Calculated properties

| crystal | symmetry | functional | volume per atom [A^3/atom] |
|---|---|---|---|
| In8N7As | Cm, #8 | PET-MAD-S 1.6 (machine-learned potential) | 16.8 |